First-principles data

According to PET-OMAD-S (machine-learned potential), the (010) surface of Sr2HfO4 (Pbam) (15.5 Å film) has a surface energy of 1.21 J/m^2.

According to DFT (PBE), the (100) face of Al5P3As2 (Imm2) (7.9 Å film) has a mean NN distance of 2.372 angstrom, a film thickness t from the outermost nuclear positions of 6.583 angstrom and a closest atom–atom distance of 2.337 angstrom.